Computed values

We ran PBEsol on Y2Mg2O5 in P6_3/mmc (fixed Mg2Sc2O5 cell) and found that its electron effective mass is 0.57 electron masses.

When NiPt2Zr3Si3 in Imm2 (fixed Ti3Pt2NiSi3 cell) is calculated with TASK, the electron effective mass is 0.91 electron masses.